DFT results

Li4PN3 (Cc) by r²SCAN -> calculated bandgap 2.6 eV